* C2PbZr4(023) slab (Cmcm, #63): r2SCAN+rVV10 surface energy σ 1.92 J/m^2
* AsSb3Te6(11-20) slab (R3m, #160): r2SCAN+rVV10 surface energy σ 0.46 J/m^2
* N2Zr3(013) slab (Fddd, #70): r2SCAN+rVV10 surface energy σ 1.89 J/m^2
* AuIn3Pd5(10-12) slab (P6_3/mcm, #193): DFT-r2SCAN surface energy σ 1.22 J/m^2